Compound  Symmetry  System  Method  Remark  Result  measured
CdMg2N2  P-3m1  -  DFT-PBEsol  doubtful  hole mass (harmonic mean over directions) 1.307 m_e  -
rutile SnO2  No. 136  -1.5% biaxial strain in the (001) plane, other dimensions held  PBEsol+SOC  -  hole mass (harmonic mean over directions) 1.341 m_e  -
Li3Sb  No. 225  +1.6% biaxial strain in the (001) plane  DFT-PBEsol  -  hole mass (harmonic mean over directions) 0.273 m_e; energy relative to the unstrained cell 1.289 meV/atom; mean in-plane stress, positive in tension 0.755 GPa  -
rock-salt SrSe  Fm-3m  -  MS2  -  hole mass (harmonic mean over directions) 0.484 m_e  -
B2AsSb  R3m  at 2 GPa  DFT-PBEsol  -  hole mass (harmonic mean over directions) 0.224 m_e  -
cubic perovskite CsCaF3  No. 221  -  revPBE  doubtful  hole mass (harmonic mean over directions) 4.030 m_e  -
MgZnSe2  P3m1  -1.5% biaxial strain in the (0001) plane, other dimensions held  revTPSS  -  hole mass (harmonic mean over directions) 0.375 m_e; energy relative to the unstrained cell 6.537 meV/atom; mean in-plane stress, positive in tension -1.972 GPa  -
SrGaSiH  No. 156  +1.2% biaxial strain in the (0001) plane  DFT-PBEsol  doubtful: the gap is so narrow that the bands may be inverted  hole mass (harmonic mean over directions) 0.555 m_e  -
ordered Mg0.5Zn0.5O  No. 156  +3% uniaxial strain along [0001]  PBEsol+D3  doubtful  hole mass (harmonic mean over directions) 0.758 m_e  -
cristobalite-like GeSe2  No. 122  -  DFT-PBEsol  -  hole mass (harmonic mean over directions) 0.382 m_e; shear modulus (Hill average) 11.18 GPa; Young's modulus (Hill average) 27.84 GPa; elastic constant C11 34.85 GPa; elastic constant C12 -0.80 GPa  GeSe2 (amorphous): shear modulus = 11 GPa, Young's modulus = 27.5 GPa
zinc blende BAs  -  -  DFT-PBEsol  -  hole mass (harmonic mean over directions) 0.234 m_e  -
alpha-GeTe  R3m  +0.8% biaxial strain in the (0001) plane  DFT-PBE  -  hole mass (harmonic mean over directions) 0.237 m_e  GeTe (R3m): hole mass = 0.3 m_e (2e+20 carriers per cm³, density-of-states)
Ga2AlN3  No. 156  +3% biaxial strain in the (0001) plane  DFT (r2SCAN)  -  hole mass (harmonic mean over directions) 0.491 m_e; energy relative to the unstrained cell 27.87 meV/atom; mean in-plane stress, positive in tension 12.96 GPa  -
ZrSiC2  No. 156  +2.4% uniaxial strain along [11-20]  DFT-PBE  -  hole mass (harmonic mean over directions) 0.302 m_e  -
marcasite-type OsSb2  -  -  DFT-PBE  -  hole mass (harmonic mean over directions) 0.447 m_e  -
NaCl-type BaS  -  -2% biaxial strain in the (001) plane  DFT-PBE  -  hole mass (harmonic mean over directions) 0.556 m_e; energy relative to the unstrained cell 9.276 meV/atom; mean in-plane stress, positive in tension -2.304 GPa  -
ZnSiN2  No. 160  -0.75% biaxial strain in the (0001) plane  vdW-DF  -  hole mass (harmonic mean over directions) 0.607 m_e; energy relative to the unstrained cell 1.573 meV/atom; mean in-plane stress, positive in tension -3.080 GPa  -
spinel-type Li2MoO4  -  -  DFT-PBEsol  doubtful  hole mass (harmonic mean over directions) 1.864 m_e  -
NaInSe2  No. 166  -  DFT-PBE  -  hole mass (harmonic mean over directions) 0.617 m_e  -
chalcopyrite-type ZnGeP2  -  -  DFT-PBEsol  -  hole mass (harmonic mean over directions) 0.185 m_e; shear modulus (Hill average) 51.23 GPa; Young's modulus (Hill average) 127.5 GPa; elastic constant C11 130.2 GPa; elastic constant C12 58.90 GPa  hole mass = 0.5 m_e (260 to 430 K, transport)
fluorite CdF2  Fm-3m  at 12 GPa  WC  -  hole mass (harmonic mean over directions) 2.852 m_e  -
AlN  -  -1% biaxial strain in the (0001) plane  DFT-PBEsol  doubtful  hole mass (harmonic mean over directions) 0.766 m_e  -
cristobalite-type BAsO4  No. 82  at 10 GPa  DFT-PBEsol  doubtful  hole mass (harmonic mean over directions) 2.600 m_e  -
Cd2HgSeTe2  No. 119  -  DFT (r2SCAN)  -  hole mass (harmonic mean over directions) 0.096 m_e  -
zinc blende Si0.5Ge0.5  -  -1.5% biaxial strain in the (001) plane  DFT-PBEsol  doubtful: the gap is so narrow that the bands may be inverted  hole mass (harmonic mean over directions) 0.150 m_e  -
NaTlO2  No. 166  -  DFT (LDA)  -  hole mass (harmonic mean over directions) 1.057 m_e  -
Li2AlGaTe4  No. 82  -  optB88-vdW  -  hole mass (harmonic mean over directions) 0.366 m_e  -
ordered Ga0.5Al0.5P  No. 115  +2% biaxial strain in the (001) plane, other dimensions held  DFT (r2SCAN)  -  hole mass (harmonic mean over directions) 0.303 m_e; energy relative to the unstrained cell 9.662 meV/atom; mean in-plane stress, positive in tension 3.753 GPa  -
Ruddlesden-Popper Ba2SnO4  -  -0.8% uniaxial strain along [001]  DFT-PBEsol  -  hole mass (harmonic mean over directions) 1.676 m_e; energy relative to the unstrained cell 0.596 meV/atom; uniaxial stress, positive in tension -1.342 GPa  -
zinc blende SiC  -  +3% biaxial strain in the (110) plane  DFT-PBE  -  hole mass (harmonic mean over directions) 0.501 m_e  unstrained SiC (3C, F-43m): hole mass = 0.45 m_e
2H-SnS2  P-3m1  -1.5% biaxial strain in the (0001) plane  PBE+D3  -  hole mass (harmonic mean over directions) 0.581 m_e; energy relative to the unstrained cell 4.981 meV/atom; mean in-plane stress, positive in tension -2.332 GPa  -
GaAl2P2As  No. 156  -  rSCAN  -  hole mass (harmonic mean over directions) 0.240 m_e  -